DFT results

r2SCAN meta-GGA run on RuPd₂NiSi₄ (space group Pm), +0.5% uniaxial strain along [010] finished: unit-cell parameter a = 5.560 Å, lattice parameter b = 3.164 Å, c = 6.237 Å, mass per unit volume = 7.338 g/cc, average nearest-neighbor distance ⟨dNN⟩ = 2.380 Å, distance from ruthenium to the closest atom in its first coordination shell = 2.425 Å
DFT (PBEsol) run on MgZn₂O₃ (space group I4̄m2) finished: unit-cell parameter a = 3.242 Å, c = 13.52 Å, mass per unit volume = 4.744 g/cc, average nearest-neighbor distance ⟨dNN⟩ = 1.972 Å, distance from magnesium to the closest atom in its first coordination shell = 1.967 Å, longest Mg–neighbour distance in the first coordination sphere = 1.967 Å
r2SCAN meta-GGA run on Na₂TlFeO₄ (space group P2/m) finished: unit-cell parameter a = 5.573 Å, lattice parameter b = 3.205 Å, c = 5.693 Å, mass per unit volume = 6.393 g/cc, average nearest-neighbor distance ⟨dNN⟩ = 2.182 Å, conventional unit-cell parameter β = 109.0 deg
DFT (PBEsol) run on RhCoZnAl (space group F4̄3m) finished: unit-cell parameter a = 5.815 Å, mass per unit volume = 8.588 g/cc, average nearest-neighbor distance ⟨dNN⟩ = 2.518 Å
r2SCAN meta-GGA run on SrCaIrPtSn₄ (space group Amm2), +1% biaxial strain in the (001) plane finished: unit-cell parameter a = 7.722 Å, lattice parameter b = 4.416 Å, c = 11.21 Å, mass per unit volume = 8.602 g/cc, average nearest-neighbor distance ⟨dNN⟩ = 2.851 Å, distance from strontium to the closest atom in its first coordination shell = 3.115 Å
r²SCAN+rVV10 run on GeSe₃ (space group P2₁/m), +1.6% biaxial strain in the (001) plane finished: unit-cell parameter a = 5.734 Å, lattice parameter b = 3.976 Å, c = 9.294 Å, mass per unit volume = 5.103 g/cc, average nearest-neighbor distance ⟨dNN⟩ = 2.392 Å, distance from germanium to the closest atom in its first coordination shell = 2.584 Å; vs experiment: unstrained Ge0.25Se0.75 (alloy, amorphous): density = 4.35 g/cm³
r2SCAN meta-GGA run on CsCl-type TiRu, -1% uniaxial strain along [111] finished: unit-cell parameter a = 3.066 Å, mass per unit volume = 8.580 g/cc, average nearest-neighbor distance ⟨dNN⟩ = 2.632 Å, distance from ruthenium to the closest atom in its first coordination shell = 2.632 Å, longest Ru–neighbour distance in the first coordination sphere = 2.663 Å, avg. transverse strain εT = 0.334 %; vs experiment: unstrained TiRu (B2, Pm-3m): a = 3.07 Å
r2SCAN meta-GGA run on TaNbVN₃ (space group P3m1), +1% biaxial strain in the (0001) plane finished: unit-cell parameter a = 2.920 Å, c = 8.379 Å, mass per unit volume = 9.846 g/cc, average nearest-neighbor distance ⟨dNN⟩ = 2.173 Å, distance from nitrogen to the closest atom in its first coordination shell = 2.126 Å, longest N–neighbour distance in the first coordination sphere = 2.229 Å
r2SCAN meta-GGA run on Sr₄CuAg₃Zn₂ (space group Cm), -1% biaxial strain in the (001) plane finished: unit-cell parameter a = 7.566 Å, lattice parameter b = 9.558 Å, c = 7.643 Å, mass per unit volume = 5.490 g/cc, average nearest-neighbor distance ⟨dNN⟩ = 2.832 Å, distance from strontium to the closest atom in its first coordination shell = 3.191 Å
r2SCAN meta-GGA run on Pt₈Cu₃AgGa₄ (space group Immm) finished: unit-cell parameter a = 5.695 Å, lattice parameter b = 7.050 Å, c = 11.40 Å, mass per unit volume = 15.52 g/cc, average nearest-neighbor distance ⟨dNN⟩ = 2.642 Å, distance from copper to the closest atom in its first coordination shell = 2.616 Å
r2SCAN meta-GGA run on Ca₃NiMnO₆ (space group R3̄c) (remark: not the ground state) finished: unit-cell parameter a = 9.124 Å, c = 10.51 Å, mass per unit volume = 4.338 g/cc, average nearest-neighbor distance ⟨dNN⟩ = 2.045 Å; vs experiment: a = 9.096, c = 10.567 Å (K4CdCl6 type)
DFT (PBEsol) run on Fe₂Ni₉As (space group P4/mmm), at 5 GPa finished: unit-cell parameter a = 3.481 Å, c = 10.44 Å, mass per unit volume = 9.382 g/cc, average nearest-neighbor distance ⟨dNN⟩ = 2.444 Å, distance from nickel to the closest atom in its first coordination shell = 2.440 Å, longest Ni–neighbour distance in the first coordination sphere = 2.493 Å